First-principles data

According to PBE+D3(BJ), trigonal ordered In0.5Ga0.5Te in P3m1 has a theoretical density of 5.639 g/cm³, an average nearest-neighbor distance of 2.690 Å, a unit-cell edge length a of 4.179 Å, a unit cell dimension c of 34.25 Å and a ⟨d⟩ from the Te site to its 3 NNs of 2.768 Å.
According to DFT (r2SCAN), Zn2Ge2N3Cl3 in R3 has a theoretical density of 4.801 g/cm³, an average nearest-neighbor distance of 2.071 Å, a unit-cell edge length a of 5.453 Å, a unit cell dimension c of 17.10 Å and an average distance from the Zn site to its first coordination shell of 2.259 Å.
Experimentally, SiC (phase not stated) has a density of 3.17 g/cm³ (293 K). At the DFT (PBE) level, rocksalt SiC shows a theoretical density of 3.960 g/cm³, an average nearest-neighbor distance of 2.033 Å, a unit-cell edge length a of 4.067 Å and a shortest Si–X distance (X any atom) of 2.033 Å.
According to DFT (PBEsol), cubic MoSi in P213 has a theoretical density of 7.273 g/cm³, an average nearest-neighbor distance of 2.427 Å, a unit-cell edge length a of 4.838 Å and a ⟨d⟩ from the Mo site to its 13 NNs of 2.768 Å.
According to DFT (PBEsol), orthorhombic Ru5Ni3Ge4 in Pmm2 has a theoretical density of 10.30 g/cm³, an average nearest-neighbor distance of 2.442 Å, a unit-cell edge length a of 3.908 Å, a lattice constant b of 5.018 Å, a unit cell dimension c of 7.987 Å and an average distance from the Ru site to its first coordination shell of 2.717 Å.
At the DFT (PBEsol) level, cubic ordered Hf0.5Zr0.5C in Fd-3m shows a theoretical density of 9.771 g/cm³, an average nearest-neighbor distance of 2.315 Å and a unit-cell edge length a of 9.278 Å.
According to DFT (PBE), trigonal CdHgZn2S4 in P3m1 has a theoretical density of 5.106 g/cm³, an average nearest-neighbor distance of 2.433 Å, a unit-cell edge length a of 4.017 Å, a unit cell dimension c of 13.31 Å and a ⟨d⟩ from the Cd site to its 4 NNs of 2.530 Å.
At the DFT (PBEsol) level, orthorhombic SnGe2S3 in Immm shows a theoretical density of 4.857 g/cm³, an average nearest-neighbor distance of 2.675 Å, a unit-cell edge length a of 3.854 Å, a lattice constant b of 5.485 Å, a unit cell dimension c of 11.65 Å and a ⟨d⟩ from the S site to its 6 NNs of 2.739 Å.